Calculated properties

formula & case & functional & remark & result \\
\hline
gas-phase reaction TiCl4 + SiH4 → TiHCl3 + SiH3Cl & - & r²SCAN-D4//PBE0-D3(BJ) & not checked against measurements & reaction enthalpy change, ΔH$_{rxn}$ (298 K) 102.6 kJ/mol \\
the gas-phase reaction Pd(hfac)2 + H2 → PdH(hfac) + Hhfac & hfac: hexafluoroacetylacetonato & PBE0-D3(BJ) & not checked against measurements & reaction enthalpy change, ΔH$_{rxn}$ (298 K) 138.6 kJ/mol; reaction entropy at 298 K and 1 bar 107 J/(mol K) \\